First-principles data

1. RbI [P6_3/mmc], P = 1 GPa, initial space group P63/mmc: MACE-MPA-0+D3(BJ) (machine-learned potential) elastic constant C44 12.46 GPa
2. Hg4TeO7 [F-43m]: AM05 density of states within about 0.4 eV of the Fermi level 0.294 states/eV per atom